First-principles data

When gaseous HfCl4(NH3) (name: amminetetrachlorohafnium) is calculated with ωB97M-V//ωB97X-D3(BJ), the change in the cation's energy on relaxing from the neutral's geometry is -1.09 eV and the change in the anion's energy on relaxing from the neutral's geometry is -0.53 eV.
We ran rev-vdW-DF2 on the surface reaction SiH₃SiH₂SiH₂_ads → SiH₂SiH₂_ads + SiH₃_ads on TaSi₂(101̄2), Si termination (remark: this method missed its lab check) and found that its activation barrier from the adsorbed reactant is 0.27 eV.
We ran r2SCAN+rVV10 on the (100) surface of Pca2_1 HfO₂ (polar axis c, with water at a chemical potential of -1.0 eV from a free molecule's energy at 0 K, lowest termination found) (remark: not checked against measurements) and found that its water coverage is 7.9 H2O per nm².
We ran GGA-PBEsol on the band of the bend of OH bonded to Hf and Si (one mode per cell) at the reacting site before the step O-HfCl3* + NH3 → O-HfCl2(NH2)* + HCl (earlier: HfCl4 binds at O-H and loses Cl as HCl) on α-cristobalite SiO2(101) with 4.9 single silanols per nm² (1.6 nm² cell) (remark: not checked against measurements; rough, from few k-points) and found that its infrared intensity (per cell, summed over both in-plane directions) is 97 km/mol.
When the reaction [C6H13S]* + HfCl4 → Cl* + [C6H13S]HfCl3 at a full inhibitor layer of hexanethiol (bound by HexSH → C6H13S* + ½ H2; 6.1 per nm²) on bare Cu(111) slab (1.48 nm² supercell) is calculated with r2SCAN+rVV10 (remark: not checked against measurements; from a constrained structure, not a true saddle), the transition-state energy (relative to the separated reactants) is 2.97 eV and the activation barrier (from the adsorbed state) is 3.27 eV.
When the reaction Ru(cymene)(chd)(g) + 16 HCOOH(g) → Ru(s) + 32 CO(g) + 27 H2(g) (chd: 1,3-cyclohexadiene, cymene: p-cymene) is calculated with rev-vdW-DF2 (remark: this method missed its lab check, putting depositions too far uphill), the electronic reaction energy is 40.69 eV, the reaction free energy with each gas at 1 bar (200 °C) is 5.71 eV, the reaction free energy with each gas at 1 bar (300 °C) is -0.11 eV and the reaction free energy with each gas at 1 bar (400 °C) is -5.97 eV.
When W (Im3̄m, No. 229) (uniaxial tension along [111] superimposed on a constant hydrostatic pressure of 8 GPa, other stress components relaxed, stress and strain relative to the hydrostatic state) is calculated with r²SCAN, the distance between the W-W neighbours that the load stretches most (at 27.5% tensile strain) is 3.470 Å.
We ran rev-vdW-DF2 on Al/Rh-terminated RhAl(110) with one outermost Al atom replaced by In (remark: this method missed its lab check on pure metals) and found that its substitution energy (In taken from gaseous InH3 minus 3/2 H2, Al returned to solid Al) is -1.75 eV and its segregation energy (from the like site 4.3 Å deep, negative if this site is favored) is -1.63 eV.
We ran harmonic transition-state theory on optB88-vdW//rev-vdW-DF2 on the reaction C2H2* → CHC* + H* on Al/Sc-terminated Al3Sc(111) (remark: the same calculation in rev-vdW-DF2 missed its lab check on barriers) and found that its log10 of the forward rate constant in s⁻¹ (200 °C) is -0.7, its log10 of the forward rate constant in s⁻¹ (300 °C) is 1.8, its log10 of the forward rate constant in s⁻¹ (400 °C) is 3.5, its log10 of the backward rate constant in s⁻¹ (300 °C, per site at unit coverages) is 3.8 and its log10 of the reaction probability per collision from the gas (300 °C) is 0.0.
When an isolated neutral Mn–Te atom pair (lowest-lying state found, rV(r)/(Z_1Z_2) in atomic units) is calculated with scalar-relativistic r2SCAN (remark: not checked against measurements), the screening function (0.3 Å apart) is 0.132, the screening function (0.35 Å apart) is 0.104, the screening function (0.4 Å apart) is 0.0832, the screening function (0.45 Å apart) is 0.0677, the screening function (0.5 Å apart) is 0.0547 and the screening function (0.6 Å apart) is 0.0352.
We ran r²SCAN on an unsupported (110) film with a thickness of 0.63 nm, made of RuAl (Pm3̄m, No. 221) (3 atomic layers thick, top surface covered by an ordered chlorine overlayer at 7.9 atoms nm⁻²) (remark: magnetic here, unlike the bulk, perhaps spuriously) and found that its height of Cl above the film's highest atom is 1.74 Å, its shortest distance from adsorbed Cl to Al is 2.40 Å, its shortest distance from adsorbed Cl to Ru is 2.73 Å and its shortest distance from adsorbed Cl to Cl is 2.98 Å.
We ran RPBE//rev-vdW-DF2 on the reaction MoCl* → Mo* + Cl* on Si-terminated tetragonal MoSi2(112) precovered with 7.3 Si per nm² (1.24 nm² cell) (remark: the saddle has no imaginary mode on a rigid slab; the surface itself rearranges; the layer rearranges into a higher form than its reference, and a lower one may exist; the search may have missed a lower arrangement of the layer) and found that its energy of the transition state less that on the clean surface, both relative to the gas is -0.51 eV.